Relaxed structures from a DFT study of these cases:
- P on Si's site with added H near the interface of SiO2 on Si(001) (model 3)
- P on Si's site near the interface of SiO2 on Si(001) (model 3)

They can include metastable forms and reference structures, such as a clean host or a free molecule. Learned potentials proposed many of the starting structures, and made any amorphous part.

A periodic cell (H6O69PSi132, net moment 1 μB), relaxed in r2SCAN:
208
Lattice="10.8886 0 0 0 10.8886 0 0.5359 0.1607 30.0152" pbc="T T T"
O 8.322 2.728 0.238
O 2.823 8.213 0.155
Si 4.381 4.085 0.641
Si 1.681 7.117 0.621
Si 3.942 9.333 0.63
Si 1.294 1.256 0.696
Si 9.147 9.08 0.733
Si 7.258 1.578 0.765
Si 7.446 7.38 0.752
Si 9.441 3.775 0.859
Si 2.814 5.411 1.843
Si 5.578 8.216 1.929
Si 2.842 0.05 1.971
Si 5.667 2.76 2.049
Si 8.313 5.527 1.956
Si 0.09 8.209 1.967
Si 8.305 10.846 2.065
Si 0.047 2.593 2.164
Si 4.208 6.776 3.24
Si 4.22 1.399 3.33
Si 1.47 4.092 3.3
Si 1.443 9.588 3.329
Si 6.962 4.178 3.372
Si 9.697 6.802 3.364
Si 6.834 9.585 3.381
Si 9.615 1.266 3.502
Si 2.834 8.168 4.605
Si 5.524 0.053 4.745
Si 2.838 2.76 4.672
Si 8.274 2.753 4.723
Si 0.142 5.442 4.712
Si 5.536 5.483 4.69
Si 8.26 8.188 4.663
Si 0.127 10.859 4.799
Si 4.18 4.126 6.048
Si 1.491 6.84 6.031
Si 6.893 6.847 6.036
Si 4.151 9.536 6.025
Si 1.474 1.404 6.059
Si 6.894 1.421 6.079
Si 9.649 4.096 6.064
Si 9.602 9.518 6.084
Si 8.258 0.039 7.415
Si 10.994 2.744 7.428
Si 5.535 2.781 7.414
Si 2.828 5.491 7.413
Si 8.258 5.476 7.372
Si 5.522 8.199 7.393
Si 10.988 8.171 7.4
Si 2.811 10.909 7.387
Si 4.162 1.403 8.72
Si 9.614 6.818 8.736
Si 1.438 9.566 8.748
Si 6.871 9.569 8.743
Si 9.61 1.4 8.791
Si 1.46 4.122 8.761
Si 6.899 4.151 8.758
Si 4.165 6.863 8.791
Si 5.499 0.057 10.069
Si 2.833 2.76 10.096
Si 8.24 2.791 10.124
Si 5.547 5.507 10.127
Si 10.957 5.463 10.096
Si 2.774 8.231 10.142
Si 8.25 8.194 10.063
Si 10.99 10.922 10.124
Si 6.808 1.442 11.416
Si 9.6 9.538 11.425
Si 1.475 1.416 11.462
Si 4.188 4.121 11.459
Si 9.615 4.143 11.498
Si 1.39 6.827 11.463
Si 6.904 6.886 11.477
Si 4.13 9.649 11.467
Si 8.205 10.951 12.655
Si 11.018 2.775 12.802
Si 2.802 5.478 12.768
Si 10.875 8.143 12.84
Si 5.522 8.3 12.76
Si 2.797 0.106 12.902
Si 5.502 2.781 12.877
Si 8.242 5.513 12.855
Si 9.565 1.372 13.988
Si 4.159 6.902 14.036
Si 1.387 9.515 14.104
Si 6.846 9.732 14.091
Si 1.48 4.145 14.184
Si 6.874 4.168 14.198
Si 4.112 1.517 14.336
Si 9.497 6.863 14.333
Si 8.362 2.788 15.397
Si 5.659 5.776 15.423
Si 2.819 8.232 15.437
Si 10.796 10.799 15.351
Si 11.016 5.489 15.549
Si 5.609 0.218 15.588
Si 8.064 8.394 15.573
Si 2.971 3.09 15.734
O 0.944 0.923 16.122
Si 4.52 9.336 16.618
P 6.201 7.761 16.746
Si 10.028 3.743 16.75
Si 4.161 4.761 16.825
Si 1.73 6.675 16.813
Si 7.273 1.379 16.875
Si 9.267 9.879 16.907
Si 0.732 2.077 17.24
O 2.248 2.678 17.206
O 8.313 0.228 17.438
O 2.945 5.731 17.382
H 4.111 9.581 18.027
O 6.831 2.339 18.127
H 9.488 4.14 18.069
O 4.924 4.178 18.14
O 0.95 7.33 18.085
O 9.883 9.138 18.24
O 11.141 1.285 18.572
Si 6.267 3.67 18.867
Si 10.549 7.811 18.911
O 7.354 4.891 18.953
O 9.433 6.625 18.978
Si 6.397 7.947 18.971
O 6.464 9.532 19.454
Si 7.958 6.284 19.587
O 4.988 7.389 19.615
Si 10.919 1.248 20.167
O 5.846 3.226 20.354
O 11.079 8.185 20.391
O 4.921 0.727 20.534
O 9.339 1.166 20.577
O 0.691 2.595 20.722
Si 5.842 10.301 20.766
O 0.73 10.792 20.767
O 3.308 2.748 20.99
Si 4.828 2.246 21.139
O 8.097 6.111 21.199
Si 4.673 7.606 21.199
O 1.751 4.879 21.387
Si 10.99 9.438 21.405
O 3.143 7.202 21.491
Si 1.882 3.256 21.577
O 4.972 9.169 21.552
O 7.097 10.865 21.599
Si 8.67 0.238 21.739
O 9.415 9.691 21.703
O 5.663 6.653 22.042
Si 2.428 6.008 22.318
Si 7.085 6.017 22.463
O 5.317 2.338 22.686
O 0.85 9.102 22.788
O 6.952 4.466 22.89
O 1.641 2.763 23.092
O 3.58 5.215 23.133
O 8.896 0.951 23.163
O 1.398 6.626 23.393
Si 6.162 3.296 23.685
O 7.618 6.921 23.685
H 1.978 3.254 23.848
Si 0.708 7.981 23.944
O 10.056 7.657 24.243
O 7.169 2.379 24.544
Si 8.16 1.106 24.587
O 5.183 4.023 24.748
Si 3.925 5.02 24.689
Si 8.674 7.157 24.877
O 7.334 10.636 24.938
O 2.623 4.273 25.306
O 1.393 8.51 25.293
O 4.201 6.454 25.364
O 8.858 5.724 25.616
O 9.331 1.384 25.658
O 5.575 8.717 25.735
H 2.848 10.52 25.804
O 8.129 8.295 25.903
Si 6.999 9.46 26.005
O 0.762 2.665 26.2
Si 4.637 7.589 26.439
Si 2.191 9.361 26.415
Si 2.029 3.562 26.63
Si 10.192 2.189 26.747
O 3.324 8.342 27.015
O 9.4 3.552 27.139
Si 9.031 5.131 27.108
O 3.175 2.624 27.263
O 5.35 4.148 27.448
O 6.954 10.164 27.464
O 5.458 6.816 27.607
O 1.16 9.894 27.55
O 5.397 1.44 27.727
O 1.666 4.744 27.657
O 10.222 6.009 27.789
O 7.652 5.336 27.908
O 10.447 1.145 27.959
Si 4.597 2.816 28
Si 6.069 5.423 28.163
Si 6.162 0.232 28.499
Si 0.631 5.515 28.622
Si 11.096 10.684 28.595
O 9.958 9.674 29.164
O 1.426 6.742 29.295
H 7.687 7.325 29.333
O 5.093 10.21 29.303
O 7.225 0.941 29.476
O 4.387 3.106 29.583
H 2.296 2.334 29.665
O 10.978 4.448 29.693
O 5.788 5.326 29.759
O 1.026 0.217 29.922

A periodic cell (H6O69PSi132, charge -1), relaxed in r2SCAN:
208
Lattice="10.8886 0 0 0 10.8886 0 0.5359 0.1607 30.0152" pbc="T T T"
O 2.815 8.233 0.168
O 8.309 2.746 0.261
Si 1.295 1.287 0.721
Si 4.391 4.097 0.669
Si 1.678 7.135 0.652
Si 3.934 9.349 0.661
Si 7.254 1.594 0.808
Si 7.448 7.405 0.797
Si 9.151 9.101 0.776
Si 9.425 3.793 0.897
Si 2.819 5.428 1.865
Si 2.836 0.071 1.997
Si 8.311 5.55 1.998
Si 0.092 8.229 2.005
Si 5.573 8.243 1.963
Si 5.667 2.783 2.091
Si 8.307 10.867 2.103
Si 10.925 2.608 2.191
Si 1.468 4.111 3.324
Si 4.204 6.801 3.273
Si 4.212 1.423 3.364
Si 6.957 4.211 3.419
Si 9.695 6.828 3.406
Si 1.442 9.614 3.367
Si 6.83 9.613 3.417
Si 9.61 1.292 3.544
Si 2.836 8.194 4.634
Si 2.833 2.787 4.701
Si 0.145 5.462 4.737
Si 5.532 5.523 4.732
Si 8.259 8.22 4.692
Si 5.52 0.082 4.774
Si 8.271 2.784 4.756
Si 0.125 10.887 4.833
Si 1.471 1.436 6.096
Si 6.889 1.454 6.109
Si 9.65 4.124 6.098
Si 4.173 4.158 6.077
Si 1.492 6.864 6.056
Si 6.894 6.895 6.08
Si 9.596 9.549 6.118
Si 4.15 9.563 6.056
Si 2.813 0.047 7.407
Si 8.255 0.077 7.439
Si 5.53 2.816 7.432
Si 2.827 5.521 7.435
Si 8.262 5.509 7.39
Si 10.984 8.195 7.413
Si 5.523 8.252 7.437
Si 10.992 2.777 7.46
Si 4.16 1.435 8.738
Si 9.604 1.434 8.82
Si 1.46 4.159 8.792
Si 6.901 4.186 8.772
Si 4.161 6.897 8.811
Si 9.611 6.851 8.759
Si 1.436 9.59 8.758
Si 6.87 9.635 8.797
Si 5.494 0.134 10.114
Si 10.986 0.054 10.121
Si 2.833 2.785 10.102
Si 8.237 2.838 10.136
Si 5.547 5.536 10.127
Si 10.955 5.5 10.106
Si 8.255 8.235 10.068
Si 2.776 8.265 10.139
Si 9.601 9.572 11.435
Si 1.471 1.436 11.455
Si 6.808 1.534 11.481
Si 4.191 4.148 11.457
Si 9.615 4.177 11.507
Si 1.4 6.859 11.465
Si 6.907 6.919 11.468
Si 4.114 9.694 11.464
Si 8.218 0.108 12.635
Si 2.788 5.476 12.729
Si 5.512 8.335 12.724
Si 11.01 2.791 12.781
Si 8.255 5.565 12.828
Si 10.885 8.182 12.816
Si 2.789 0.132 12.885
Si 5.485 2.878 12.935
Si 9.566 1.396 13.989
Si 4.111 6.946 13.973
Si 6.853 9.761 14.044
Si 1.374 9.552 14.091
Si 1.487 4.139 14.159
Si 4.099 1.531 14.329
Si 6.927 4.275 14.26
Si 9.536 6.887 14.296
Si 10.783 10.818 15.331
Si 8.37 2.807 15.4
Si 5.534 5.827 15.429
Si 2.776 8.226 15.387
Si 5.606 0.213 15.54
Si 11.014 5.48 15.506
Si 8.117 8.422 15.477
Si 2.952 3.079 15.707
O 0.946 0.927 16.117
Si 4.508 9.298 16.519
P 6.218 7.7 16.606
Si 10.038 3.752 16.741
Si 7.253 1.367 16.831
Si 4.092 4.757 16.829
Si 1.696 6.671 16.775
Si 9.264 9.889 16.874
Si 0.734 2.083 17.227
O 2.252 2.681 17.203
O 8.273 0.206 17.415
O 2.889 5.726 17.4
O 0.912 7.344 18.04
H 4.167 9.473 17.957
O 6.778 2.303 18.098
O 4.905 4.189 18.124
H 9.522 4.155 18.069
O 9.835 9.132 18.228
O 11.16 1.298 18.575
Si 6.238 3.639 18.834
O 7.35 4.837 18.934
Si 6.345 7.829 18.885
Si 10.518 7.806 18.877
O 9.41 6.61 18.962
O 6.408 9.429 19.322
Si 7.943 6.235 19.556
O 4.948 7.275 19.554
Si 10.919 1.21 20.158
O 5.814 3.203 20.325
O 11.062 8.153 20.363
O 4.937 0.686 20.461
O 9.334 1.108 20.545
Si 5.826 10.229 20.644
O 0.733 10.748 20.743
O 0.673 2.535 20.787
O 3.298 2.668 20.998
Si 4.831 2.189 21.108
Si 4.64 7.545 21.134
O 8.069 6.087 21.173
O 1.75 4.811 21.415
O 4.927 9.12 21.432
Si 10.995 9.397 21.386
O 3.116 7.144 21.456
O 7.099 10.742 21.478
Si 1.887 3.19 21.61
Si 8.651 0.178 21.694
O 9.427 9.65 21.714
O 5.646 6.641 22.01
Si 2.416 5.966 22.321
Si 7.062 6 22.443
O 5.345 2.276 22.65
O 0.865 9.059 22.765
O 6.911 4.451 22.873
O 8.812 0.92 23.11
O 1.692 2.708 23.135
O 3.581 5.208 23.146
O 1.382 6.592 23.387
Si 6.144 3.262 23.665
O 7.603 6.899 23.666
H 1.979 3.239 23.886
Si 0.697 7.953 23.934
O 10.039 7.644 24.219
O 7.166 2.375 24.537
Si 8.154 1.1 24.569
O 5.148 3.959 24.73
Si 3.928 5.005 24.701
Si 8.657 7.147 24.863
O 7.334 10.64 24.964
O 2.613 4.301 25.337
O 1.375 8.485 25.284
O 4.256 6.435 25.362
O 9.369 1.405 25.583
O 8.846 5.719 25.607
O 5.568 8.728 25.764
H 2.839 10.482 25.803
O 8.117 8.288 25.887
Si 6.998 9.463 26.032
O 0.778 2.675 26.224
Si 2.174 9.329 26.418
Si 4.644 7.576 26.452
Si 10.195 2.185 26.724
Si 2.043 3.57 26.667
O 3.304 8.299 27.004
O 9.388 3.541 27.112
Si 9.041 5.127 27.102
O 3.204 2.631 27.267
O 5.38 4.151 27.452
O 1.143 9.87 27.546
O 6.967 10.164 27.491
O 5.469 6.815 27.622
O 5.417 1.441 27.74
O 1.689 4.733 27.715
O 10.254 5.996 27.751
O 10.418 1.115 27.915
O 7.674 5.35 27.916
Si 4.623 2.821 28.016
Si 6.09 5.425 28.184
Si 6.171 0.234 28.533
Si 0.632 5.521 28.649
Si 11.095 10.686 28.597
O 9.97 9.688 29.199
O 1.415 6.755 29.322
O 5.09 10.213 29.319
H 7.692 7.343 29.376
O 7.222 0.949 29.514
O 4.412 3.119 29.593
H 2.314 2.396 29.723
O 10.937 4.469 29.706
O 5.807 5.328 29.773
O 1.055 0.27 29.88

A periodic cell (H6O69PSi132, charge +1), relaxed in HSE06:
208
Lattice="10.8886 0 0 0 10.8886 0 0.5359 0.1607 30.0152" pbc="T T T"
O 2.833 8.216 0.191
O 8.319 2.741 0.278
Si 1.692 7.118 0.642
Si 1.301 1.266 0.709
Si 4.4 4.096 0.651
Si 3.949 9.337 0.657
Si 7.263 1.584 0.791
Si 7.462 7.394 0.792
Si 9.166 9.094 0.762
Si 9.44 3.785 0.891
Si 2.837 5.423 1.863
Si 2.839 0.053 1.99
Si 8.319 5.54 1.993
Si 0.104 8.216 1.99
Si 5.589 8.229 1.957
Si 5.673 2.772 2.071
Si 8.317 10.858 2.089
Si 0.055 2.601 2.182
Si 4.22 1.412 3.343
Si 1.481 4.106 3.31
Si 4.219 6.791 3.262
Si 6.962 4.196 3.399
Si 9.706 6.819 3.388
Si 1.449 9.599 3.352
Si 6.843 9.604 3.399
Si 9.623 1.282 3.524
Si 2.845 8.184 4.621
Si 2.845 2.777 4.685
Si 8.281 2.772 4.738
Si 0.157 5.458 4.722
Si 5.544 5.508 4.717
Si 8.27 8.211 4.678
Si 5.531 0.074 4.756
Si 0.135 10.877 4.817
Si 1.501 6.858 6.04
Si 4.161 9.557 6.034
Si 1.482 1.426 6.072
Si 6.899 1.444 6.088
Si 4.185 4.146 6.059
Si 9.66 4.119 6.072
Si 6.903 6.881 6.056
Si 9.607 9.542 6.097
Si 2.823 0.042 7.392
Si 8.264 0.069 7.423
Si 5.542 2.805 7.419
Si 11.002 2.77 7.437
Si 2.836 5.513 7.421
Si 8.27 5.501 7.375
Si 5.534 8.24 7.414
Si 10.997 8.192 7.401
Si 4.169 1.429 8.723
Si 9.622 6.846 8.736
Si 1.445 9.588 8.743
Si 9.617 1.429 8.796
Si 1.468 4.149 8.768
Si 6.909 4.178 8.755
Si 4.175 6.889 8.79
Si 6.878 9.623 8.77
Si 5.507 0.121 10.103
Si 11.001 0.058 10.113
Si 2.839 2.78 10.095
Si 8.249 2.829 10.127
Si 5.555 5.529 10.12
Si 10.965 5.495 10.094
Si 8.26 8.228 10.058
Si 2.785 8.258 10.132
Si 9.61 9.572 11.414
Si 1.48 1.435 11.454
Si 6.824 1.518 11.462
Si 4.195 4.146 11.45
Si 9.629 4.171 11.495
Si 1.403 6.858 11.451
Si 6.91 6.914 11.458
Si 4.131 9.679 11.457
Si 8.223 0.099 12.649
Si 2.793 5.481 12.744
Si 5.525 8.324 12.734
Si 11.022 2.79 12.791
Si 8.262 5.562 12.834
Si 10.899 8.184 12.816
Si 2.802 0.129 12.89
Si 5.499 2.864 12.932
Si 9.571 1.404 13.992
Si 4.127 6.941 13.987
Si 1.389 9.552 14.095
Si 6.861 9.746 14.054
Si 1.486 4.145 14.169
Si 4.118 1.519 14.334
Si 6.929 4.268 14.252
Si 9.55 6.884 14.293
Si 8.373 2.81 15.419
Si 2.786 8.223 15.412
Si 10.799 10.824 15.352
Si 11.021 5.483 15.525
Si 5.549 5.824 15.455
Si 8.104 8.399 15.501
Si 5.62 0.201 15.557
Si 2.958 3.072 15.721
O 0.946 0.923 16.143
Si 4.527 9.289 16.544
P 6.232 7.692 16.636
Si 10.051 3.749 16.755
Si 1.706 6.666 16.804
Si 7.263 1.363 16.852
Si 4.105 4.741 16.853
Si 9.271 9.871 16.887
O 2.259 2.678 17.201
Si 0.744 2.078 17.259
O 8.291 0.2 17.396
O 2.9 5.712 17.393
H 4.181 9.467 17.976
O 6.794 2.304 18.097
O 4.932 4.174 18.122
H 9.52 4.173 18.065
O 0.915 7.331 18.052
O 9.851 9.108 18.211
O 11.153 1.306 18.59
Si 6.255 3.63 18.86
O 7.363 4.831 18.937
Si 6.362 7.822 18.94
Si 10.528 7.798 18.903
O 9.415 6.609 18.972
O 6.414 9.424 19.332
Si 7.961 6.216 19.586
O 4.958 7.273 19.569
Si 10.93 1.222 20.185
O 5.822 3.181 20.33
O 11.075 8.173 20.366
O 4.944 0.676 20.476
O 9.349 1.121 20.566
Si 5.837 10.226 20.667
O 0.749 10.758 20.746
O 0.692 2.553 20.775
O 3.309 2.67 20.996
Si 4.832 2.178 21.126
O 8.088 6.062 21.189
Si 4.653 7.538 21.158
O 1.765 4.814 21.427
O 4.948 9.111 21.445
Si 11.013 9.413 21.4
O 3.131 7.138 21.464
O 7.12 10.741 21.471
Si 1.902 3.195 21.617
Si 8.665 0.185 21.711
O 9.447 9.663 21.714
O 5.675 6.637 22.009
Si 2.424 5.97 22.336
Si 7.08 5.987 22.463
O 5.346 2.274 22.659
O 0.881 9.068 22.77
O 6.916 4.441 22.881
O 8.813 0.916 23.126
O 1.702 2.693 23.129
O 3.589 5.218 23.158
O 1.389 6.605 23.389
Si 6.146 3.258 23.676
O 7.63 6.886 23.673
H 1.977 3.214 23.888
Si 0.709 7.965 23.941
O 10.053 7.659 24.225
O 7.162 2.368 24.544
Si 8.149 1.096 24.581
O 5.152 3.961 24.734
Si 3.929 4.999 24.711
Si 8.679 7.152 24.87
O 7.329 10.639 24.971
O 2.617 4.28 25.332
O 1.387 8.5 25.285
O 4.248 6.422 25.382
O 9.359 1.401 25.596
O 8.879 5.731 25.62
O 5.576 8.711 25.765
H 2.849 10.499 25.809
O 8.124 8.293 25.884
Si 6.998 9.456 26.027
O 0.779 2.657 26.219
Si 2.188 9.34 26.416
Si 4.644 7.571 26.455
Si 10.197 2.181 26.722
Si 2.039 3.557 26.657
O 3.313 8.309 27.005
O 9.405 3.543 27.119
Si 9.047 5.125 27.105
O 3.195 2.629 27.281
O 5.379 4.14 27.461
O 6.956 10.156 27.488
O 5.463 6.808 27.629
O 1.158 9.873 27.552
O 1.673 4.721 27.698
O 5.407 1.438 27.761
O 10.241 5.99 27.793
O 10.423 1.112 27.917
O 7.67 5.341 27.906
Si 4.615 2.818 28.018
Si 6.09 5.418 28.172
Si 6.174 0.229 28.526
Si 0.638 5.507 28.646
Si 11.1 10.683 28.586
O 9.98 9.68 29.197
O 1.435 6.729 29.327
O 5.108 10.212 29.339
H 7.709 7.322 29.375
O 7.23 0.939 29.51
O 4.4 3.124 29.597
H 2.345 2.367 29.723
O 10.969 4.464 29.729
O 5.817 5.322 29.769
O 1.038 0.261 29.891

A periodic cell (H6O69PSi132, net moment 1 μB), relaxed in HSE06:
208
Lattice="10.8886 0 0 0 10.8886 0 0.5359 0.1607 30.0152" pbc="T T T"
O 2.82 8.179 0.184
O 8.32 2.699 0.278
Si 1.669 7.087 0.635
Si 1.292 1.267 0.737
Si 4.401 4.108 0.652
Si 3.937 9.303 0.654
Si 7.249 1.558 0.797
Si 7.461 7.37 0.797
Si 9.149 9.093 0.762
Si 9.439 3.763 0.859
Si 2.826 5.404 1.875
Si 2.826 0.013 1.994
Si 8.326 5.507 1.99
Si 0.091 8.192 1.986
Si 5.581 8.197 1.963
Si 5.668 2.759 2.07
Si 8.298 10.833 2.111
Si 0.049 2.6 2.193
Si 4.223 1.371 3.343
Si 1.49 4.073 3.336
Si 4.222 6.753 3.279
Si 6.978 4.15 3.409
Si 9.713 6.777 3.393
Si 1.451 9.55 3.364
Si 6.84 9.554 3.423
Si 9.629 1.252 3.53
Si 2.847 8.136 4.646
Si 2.851 2.722 4.703
Si 0.16 5.416 4.747
Si 5.551 5.452 4.726
Si 8.272 8.15 4.7
Si 5.527 0.026 4.775
Si 8.285 2.721 4.762
Si 0.137 10.829 4.824
Si 1.494 1.359 6.094
Si 6.91 1.378 6.114
Si 4.203 4.081 6.079
Si 9.671 4.057 6.099
Si 1.514 6.799 6.072
Si 6.915 6.802 6.083
Si 4.166 9.5 6.066
Si 9.622 9.479 6.114
Si 2.853 5.44 7.446
Si 8.278 5.417 7.42
Si 11.007 8.127 7.433
Si 5.543 8.16 7.434
Si 2.825 10.864 7.437
Si 8.275 10.88 7.45
Si 5.554 2.733 7.451
Si 11.013 2.694 7.463
Si 9.639 1.338 8.828
Si 4.189 1.354 8.766
Si 1.491 4.064 8.792
Si 6.931 4.072 8.813
Si 4.199 6.803 8.826
Si 9.641 6.766 8.77
Si 1.455 9.508 8.796
Si 6.898 9.521 8.791
Si 2.855 2.704 10.142
Si 10.991 5.404 10.119
Si 8.272 8.13 10.103
Si 5.53 10.899 10.122
Si 8.27 2.698 10.19
Si 5.58 5.437 10.166
Si 2.808 8.166 10.174
Si 10.998 10.853 10.177
Si 1.505 1.339 11.498
Si 6.858 1.336 11.524
Si 4.223 4.058 11.505
Si 9.662 4.071 11.52
Si 1.433 6.753 11.489
Si 6.947 6.803 11.518
Si 9.603 9.464 11.488
Si 4.17 9.579 11.498
Si 11.045 2.695 12.833
Si 2.846 5.423 12.813
Si 10.913 8.062 12.849
Si 5.551 8.211 12.785
Si 8.195 10.791 12.814
Si 5.538 2.716 12.93
Si 8.303 5.428 12.889
Si 2.834 10.912 12.929
Si 9.592 1.292 14.033
Si 4.214 6.849 14.091
Si 1.417 9.425 14.111
Si 1.543 4.05 14.195
Si 6.931 4.106 14.247
Si 6.839 9.486 14.275
Si 4.18 1.401 14.365
Si 9.598 6.753 14.356
Si 5.77 5.772 15.448
Si 10.857 10.73 15.363
Si 8.367 2.672 15.461
Si 2.827 8.152 15.469
Si 11.097 5.382 15.571
Si 3.053 3.005 15.724
Si 8.17 8.136 15.714
Si 5.577 10.921 15.673
O 1.031 0.817 16.141
Si 10.093 3.631 16.729
Si 4.272 4.687 16.781
Si 7.28 1.186 16.903
Si 1.806 6.563 16.851
Si 4.074 9.548 16.857
Si 9.362 9.741 16.885
Si 0.815 2.006 17.216
O 2.323 2.615 17.191
O 3.054 5.636 17.366
P 6.948 7.152 17.438
O 8.345 10.926 17.413
H 3.171 10.41 17.671
H 9.653 4.015 18.084
O 5.08 4.079 18.057
O 6.822 2.087 18.19
O 1.094 7.215 18.165
O 10.026 9.02 18.2
Si 5.452 8.531 18.419
O 11.205 1.288 18.575
Si 6.343 3.486 18.845
O 7.562 4.57 18.924
Si 10.661 7.716 18.926
O 9.592 6.481 18.955
Si 8.032 6.104 19.206
O 5.985 9.858 19.232
O 4.861 7.521 19.569
Si 10.931 1.284 20.157
O 5.837 3.189 20.335
O 11.1 8.173 20.412
O 9.345 1.217 20.531
O 4.694 0.838 20.73
O 0.673 2.645 20.717
Si 5.665 10.443 20.715
O 7.781 6.371 20.79
O 0.715 10.817 20.753
O 3.268 2.991 21.007
Si 4.739 2.388 21.197
Si 4.614 7.702 21.167
O 1.62 4.995 21.434
Si 10.955 9.467 21.37
O 7.057 10.914 21.357
O 3.093 7.276 21.491
O 4.931 9.25 21.537
Si 8.614 0.259 21.624
Si 1.807 3.376 21.589
O 9.368 9.717 21.594
O 5.578 6.753 22.038
Si 7.06 6.152 22.231
Si 2.37 6.104 22.338
O 5.251 2.55 22.724
O 7.003 4.592 22.67
O 0.779 9.191 22.781
O 8.766 0.917 23.081
O 1.57 2.845 23.09
O 3.505 5.276 23.139
O 1.388 6.745 23.437
O 7.783 6.984 23.411
Si 6.223 3.506 23.597
H 2.005 3.265 23.836
Si 0.706 8.106 23.968
O 10.081 7.762 24.335
O 7.226 2.554 24.424
Si 8.102 1.198 24.515
O 5.338 4.325 24.676
Si 3.937 5.113 24.675
Si 8.638 7.238 24.759
O 7.19 10.807 24.955
O 2.746 4.217 25.325
O 1.435 8.692 25.262
O 4.081 6.555 25.366
O 9.323 1.443 25.541
O 8.759 5.831 25.563
O 7.993 8.387 25.707
O 5.469 8.807 25.75
Si 6.9 9.557 25.954
H 2.89 10.638 25.951
O 0.768 2.683 26.173
Si 4.566 7.649 26.454
Si 2.186 9.46 26.466
Si 2.04 3.566 26.625
Si 10.168 2.229 26.66
O 9.377 3.607 27.008
Si 8.988 5.184 27.028
O 3.269 8.394 27.073
O 3.132 2.622 27.341
O 5.312 4.141 27.444
O 6.924 10.182 27.453
O 1.627 4.769 27.607
O 5.413 6.821 27.569
O 1.105 9.944 27.571
O 10.192 6.019 27.744
O 5.367 1.438 27.776
O 10.366 1.172 27.879
O 7.615 5.35 27.853
Si 4.574 2.817 28.035
Si 6.035 5.432 28.129
Si 6.148 0.224 28.524
Si 0.589 5.509 28.593
Si 11.032 10.754 28.587
O 9.928 9.732 29.202
O 1.397 6.698 29.323
O 5.101 10.183 29.336
H 7.71 7.287 29.382
O 7.21 0.922 29.51
O 4.4 3.123 29.615
O 10.921 4.431 29.648
O 5.776 5.341 29.731
H 2.377 2.362 29.77
O 0.961 0.333 29.894
